tetragonal ordered AuCd0.5Zn0.5 (space group I4/mmm) by PBEsol (remark: without LO-TO splitting) → highest optical phonon frequency at Γ 155 cm^-1
monoclinic BaPbHgO2Br2 (space group Cm) by MACE-MPA-0+D3(BJ) (machine-learned potential) (remark: without LO-TO splitting) → highest optical phonon frequency at Γ 521 cm^-1